Simulation summary

With DFT-HSE06, we obtain for interstitial Pt in InAl3As4 (P-43m) (an ordered alloy) a shortest Pt–As separation, defect charge +1 of 2.34 Å, a shortest Pt–Al separation, defect charge 0 of 2.46 Å and a shortest Pt–Al separation, defect charge -1 of 2.43 Å.

With DFT-r2SCAN, we obtain for a Zn atom (bonded to 4 O and 1 H; to 4 O without the defect; 1.81 Å from the defect) at an O vacancy holding two H (charge 0; as two H on metals; the missing O was bonded to 1 In and 3 Zn; nearest metals In at 2.0 Å, Zn at 2.1 Å, Zn at 2.1 Å, Zn at 2.3 Å and In at 3.3 Å) in a-In-Zn-O (cation ratio In:Zn = 1:3) (remark: such values missed their lab check; a learned potential made the glass) a nuclear quadrupole coupling constant C_Q of ⁶⁷Zn of 30.3 MHz and an EFG asymmetry parameter η of 0.58.